First-principles data

ordered Si0.5Sn0.5 (R-3m, no. 166) by HSE06@PBE → calculated electronic band gap 0.77 eV
ordered W0.25Mo0.75Te2 (Imm2, no. 44) by rVV10 → hole effective mass (harmonic mean over directions) 1.437 mₑ, arithmetic mean of the Voigt and Reuss shear moduli 27.11 GPa, Hill-averaged Young's modulus 66.41 GPa, Poisson's ratio (Voigt–Reuss–Hill average) 0.225